Calculated properties

formula	case	method	minimum harmonic wave number [cm-1]
gaseous Pt(C8H8F6NO2)2 (C8H8F6NO2 has SMILES COCCN=C(C=C([O-])C(F)(F)F)C(F)(F)F)	from the crystal with space group P-1, 2 formula units per primitive cell, hypothetical packing copied from the Pd analogue, an ordered model of a disordered crystal	rev-vdW-DF2	14